Simulation summary

[HSE06] cubic STO (Pm-3m), Ce substituting for Sr (remark: a further charge may be stable; not checked against measurements): q_max (stable charge states) = 2 e, lowest charge state that is stable = 0.00 e
[r2SCAN] amorphous Ga-Zn oxide (Ga:Zn = 1:2), O atom (bonded to 4 Zn; 3.66 Å from the defect) at an O vacancy holding one H (charge +1; as H on metal; the missing O was bonded to 1 Ga and 3 Zn; nearest metals Ga at 1.7 Å, Zn at 2.2 Å, Zn at 2.3 Å, Zn at 2.6 Å and Zn at 3.4 Å) (remark: such values missed their lab check; a learned potential made the glass): ¹⁷O quadrupolar coupling constant C_Q = 3.97 MHz, ηQ = 0.14
[r2SCAN on HSE06 geometries] C (Fd-3m), B on C's site next to Mg on C's site, charge 0, spin 1/2, about Cs symmetry, nucleus: C with 4 C at 1.53 to 1.55 Å, 2.33 Å from the atom with the most spin: N↑ − N↓ in the atom's Voronoi cell = 0.037 electrons
[PBE0-D3(BJ)/SMD//B3LYP-D4 with no outer waters] aqueous conversion of [WO(C6H4O2)(C6H5O2)2] (distorted octahedral, singlet, ligand bound by 4 phenolic O and 1 phenolic OH, protonated at coordinated phenolic O and phenolic O) to [WO(C6H5O2)3(OH)] (octahedral, singlet, ligand bound by 3 phenolic O and 1 phenolic OH, protonated at coordinated phenolic O and phenolic O ×2), balanced by liquid water; ligand, in any protonation state: catecholate (remark: not checked against measurements): Gibbs energy change under standard-state conditions at 25 °C = 22.4 kJ mol⁻¹
[ωB97M-V/SMD//B3LYP-D4] SiH(SiH3)2-SiH3 + HO2⁻ reaction in water (Si–Si bond oxidation, silicon cluster model), 1 further explicit water, etchant at 1 mol/L, multistep oxidation (remark: this method missed its lab check; with so few waters the separated reactants lie too high, so the etchant seems too reactive): relative Gibbs energy of the pre-reactive complex (25 °C, separated reactants as zero) = 28.1 kJ mol⁻¹, relative Gibbs energy of the intermediate (bond unbroken, 25 °C, separated reactants = 0) = 4.8 kJ mol⁻¹, G(TS2) − G(separated reactants) at 25 °C (TS2: Si–O formation, Si–Si and O–O cleavage) = 29.6 kJ mol⁻¹, ΔG of the product complex vs. separated reactants (25 °C) = -487.7 kJ mol⁻¹
[PBEsol] zinc-blende ZnS, interstitial Ag atom, ground-state configuration along the migration path (remark: a rival form or path lies close; not checked against measurements): defect relaxation volume in charge state +1 at EF = E_VBM = 19.3 Å3, ΔV_rel (q = +1, EF = EC) = 28.0 Å3
[r2SCAN+rVV10 with HSE06 band edges] wurtzite cadmium selenide (P6_3mc), Sr substituting for Cd, best-case growth conditions for incorporation, μ_Sr = -4.74 eV and μ_Cd = -1.45 eV with the elemental standard states as zero (remark: not checked against measurements): energy of formation for net charge +1 with the electron chemical potential at the VBM = 1.81 eV, energy of formation for net charge 0 with the electron chemical potential at the VBM = 1.06 eV
[rev-vdW-DF2] transfer of the cyclo[C(CH2)CHCHCHCH] ligand from Rh(cyclo[C(CH2)CHCHCHCH])(chd)* to the Rh(100) surface, leaving Rh(chd)*, chd: 1,3-cyclohexadiene (remark: this method puts whole depositions too far uphill; an adsorbate's ring lies on the surface, and has nearly left its metal): reaction energy for separately adsorbed reactants and products = -0.13 eV
[optB88-vdW//rev-vdW-DF2] C2H4* on Si-terminated HfSi(210) (cell axes b < c < a) (remark: the same calculation in rev-vdW-DF2 missed its lab check): chemisorption or physisorption energy (negative if bound) = -0.85 eV, reaction energy of formation from gaseous CH4 and gaseous H2 = 1.46 eV
[r2SCAN+rVV10] isolated Sn adatom on W(110) (remark: this method missed its lab check on metal adatoms): energy change on adsorbing an isolated atom on the surface (negative if bound) = -4.783 eV
[r2SCAN] β-silicon nitride (P6_3/m), Au substituting for Si, charge state -3 (remark: such values missed their lab check; the frozen core may make Si's shifts 10 to 20% too large): initial-state Si 2p BE shift vs. pristine bulk (one atom, 2.5 Å from defect center) = -1.67 eV, initial-state Si 2p BE shift vs. pristine bulk (one atom, 2.7 Å from defect center) = -1.75 eV, initial-state Si 2p BE shift vs. pristine bulk (one atom, 2.8 Å from defect center) = -1.78 eV, initial-state Si 2p BE shift vs. pristine bulk (one atom, 3.1 Å from defect center) = -1.93 eV, initial-state Si 2p BE shift vs. pristine bulk (one atom, 3.2 Å from defect center) = -1.91 eV, initial-state Si 2p BE shift vs. pristine bulk (one atom, 3.3 Å from defect center) = -1.97 eV
[r2SCAN] Ta replacing W at the (112)[1-10] STGB in C11b WSi2, solute at the W site with the most free volume, 1 atom per 0.82 nm² (remark: not checked against measurements): E_seg relative to a substitutional site in bulk WSi2 (negative if bound) = -0.66 eV
[HSE06] boron carbide (Cm), interstitial K atom (remark: this charge state isn't settled): d_min(K–C), q = +1 = 2.21 Å, d_min(K–C), q = -1 = 2.24 Å, d_min(K–C), q = -2 = 2.23 Å
[r2SCAN+rVV10] Cu2O(111) (clean surface), surface Cu atom (bonded to O, and to C, O and Mo of the adsorbate; 0.7 Å below the adsorbate-free surface's top heavy atom) beside intact adsorbed Mo(CO)6, θ = 0.81 nm⁻² (remark: another termination may be more stable; the surface is metastable, as it has a lower form; partly dissociated, with a bond stretched by over 18%; includes a rearrangement of the slab; a bond of the surface opens): bond length d(Cu-O) = 1.91 Å, bond length between surface Cu and adsorbate C = 2.00 Å, bond length between surface Cu and adsorbate O = 2.34 Å, bond length between surface Cu and adsorbate Mo = 2.77 Å
[PBEsol on HSE06 geometries] amorphous Al2O3 film on amorphous InGaZn4O7, model's 4 O atoms bonded to two Al and two Zn in the amorphous Al2O3 in a stack (remark: atoms' shifts narrowly missed their lab check; one small model of the interface): average initial-state binding-energy shift ΔEB of the O 1s level from its mean in the interior of the amorphous Al2O3 = 0.51 eV, minimum O 1s binding-energy shift in the initial-state approximation, referenced to the mean line inside the amorphous Al2O3 layer = 0.31 eV, highest initial-state O 1s binding energy shift with respect to the average inside the a-Al2O3 = 0.88 eV
[PBEsol ΔSCF on r2SCAN+rVV10 geometries] In0.5Ga0.5As(110) (clean surface), surface Ga atom (bonded to 3 As, and to F of the adsorbate; 2.7 Å below the adsorbate-free surface's top heavy atom) beside reacted NF3 (split into F2N (on As) and F (on Ga and In)), θ = 0.69 nm⁻² (remark: its lab check passed, but had no case like this; the alloy is an ordered stand-in; its calibration, in a metal, may not carry over; other products may be lower): EB(Ga 2p3/2) (adsorbate-free surface E_vac = 0, calibrated to one experimental line) = 1121.87 eV
[rev-vdW-DF2//r2SCAN+rVV10] uncovered Co(0001) surface, reaction F* + BF2* → BF3 (ligand's removal by a reducing agent's fragment; following BF3 → BF2* + F*; the grafted B is bonded to two Co of the surface), A = 0.84 nm² per surface cell (remark: not checked against measurements): activation energy = 0.41 eV, reverse barrier height with respect to the products in their adsorbed state = 0.86 eV
[rev-vdW-DF2//r2SCAN+rVV10] S-covered Mo(211) at a coverage of 2.1 S atoms/nm², starting from the clean surface, reaction S(g) → S(surface), surface area of 0.97 nm² per cell (remark: r2SCAN+rVV10 missed its lab check; r2SCAN+rVV10's magnetism here may be an artefact): average ΔE of reaction over the coverage range from zero to the present coverage = -6.05 eV
[harmonic transition-state theory on r2SCAN+rVV10//rev-vdW-DF2] surface reaction CCHCHCHCC* + O* ⟶ CCCHCHCC* + OH* on the Ir(100) slab (remark: the same calculation in rev-vdW-DF2 missed its lab check on barriers): log10 of the site-normalized forward rate constant in s⁻¹ at unit coverages, 200 °C = -3.9, log10 of the site-normalized forward rate constant in s⁻¹ at unit coverages, 300 °C = -0.8, log10 of the site-normalized forward rate constant in s⁻¹ at unit coverages, 400 °C = 1.4, 300 °C reverse rate constant per site at unit coverages, log10(k/s⁻¹) = -5.1
[r2SCAN+rVV10] amorphous InGaZnO4 with 6.9 OH per nm², gain peak (mostly the umbrella of CH3 bonded to Al) in the infrared difference spectrum (after less before, reacting groups only, field normal to the surface, 20 cm-1 line width) of the step O-H* + AlMe3 → O-AlMe2* + CH4, 1.2 nm² cell (remark: not checked against measurements; one small patch, and a learned potential made the glass; the product may have lower forms): integrated absorption intensity A gained per cell, as for one IR line of equal height = 12 km/mol
[r2SCAN+rVV10] bare anatase TiO2(001) after bromine-for-oxygen substitution (5.5 O nm⁻² replaced, Br:O exchange ratio 2:1), surface area of 1.28 nm² per cell (remark: a rebuilt layer, which a real surface needn't reach; the starting surface has a lower form): VBM of the upper half of the slab vs. vacuum = -7.43 eV, E_LUMO − E_vac for the upper half of the slab = -6.00 eV
[HSE06 ΔSCF] Al2O3 on (0001)-oriented GaN, N atom (bonded to 4 Ga at 1.88 to 2.10 Å; 2.5 Å from the defect's centre; 3.6 Å into the GaN from the interface at the Ga face (0001) of GaN) at a Ga vacancy (charge -3; 6.1 Å into the GaN from the interface at the Ga face (0001) of GaN) in a stack (remark: atoms' shifts narrowly missed their lab check; one small model of the interface; the glass has partly ordered; not converged with the cell's size): ΔEB(N 1s) relative to the same atom in the defect-free system = -1.68 eV
[rev-vdW-DF2] Si3H8 on Co/Si-terminated CoSi(100) with 8.5 preadsorbed Cl atoms/nm², in-plane cell area 1.17 nm² (remark: the surface itself rearranges; it may split as it lands): net adsorbate charge (Bader partitioning of the electron density) = 0.01 e, change in work function due to adsorption = 0.02 eV, top harmonic vibrational frequency of the adsorbed species = 2166 1/cm
[r2SCAN+rVV10] (0001)-oriented wurtzite Al0.67Sc0.33N between shorted (111)-oriented platinum electrodes, 8 cation planes thick, ordered alloy with zigzag chains of the rarer cation, fcc Pt strained to fit the film, abrupt single-domain model, polarized from bottom to top, with one added H atom in the bottom electrode, one per 55 Å², neutral cell, planes counted from the interface that the polarization points away from (remark: not checked against measurements): avg. cation Bader charge, cation plane no. 1 = 2.23 e, avg. cation Bader charge, cation plane no. 2 = 2.23 e, avg. cation Bader charge, cation plane no. 3 = 2.23 e, avg. cation Bader charge, cation plane no. 4 = 2.23 e, avg. cation Bader charge, cation plane no. 5 = 2.23 e, avg. cation Bader charge, cation plane no. 6 = 2.23 e